{"compound": "wurtzite AlN", "space_group": "P63mc", "system": "Ca on Al's site next to Ca on Al's site, charge +1, spin 3/2, about C1 symmetry, nucleus: Al with 4 N at 1.86 to 1.89 Å, 1.86 Å from the atom with the most spin", "method": "r2SCAN on HSE06 geometries", "remark": "the ground state is unsure; the isotropic part lacks core polarization", "²⁷Al isotropic hyperfine coupling constant [MHz]": -9.45, "²⁷Al dipolar hyperfine coupling b (A∥ = a_iso + 2b) [MHz]": 0.23}
{"compound": "theta-Al2O3", "space_group": "C2/m", "system": "Hf on Al's site next to Si on Al's site, charge -1, spin 1/2, on the Al site with 4 O at a mean 1.77 Å and the Al site with 6 O at a mean 1.93 Å, about Cs symmetry, nucleus: Al with 6 O at 1.78 to 1.98 Å, 3.08 Å from the atom with the most spin, mean of 2 alike", "method": "DD-PBE0 on HSE06 geometries", "remark": "the isotropic part lacks core polarization", "²⁷Al isotropic hyperfine coupling constant [MHz]": 43.2, "²⁷Al dipolar hyperfine coupling b (A∥ = a_iso + 2b) [MHz]": 1.74}